Calculated properties

* gas-phase ion-pair formation e⁻ + SeCl(OEt) → SeCl⁻ + OEt⁺ (rearranged) + e⁻: CCSD(T)//ωB97X-D3(BJ) (remark: not checked against measurements) thermochemical threshold energy at 0 K 6.29 eV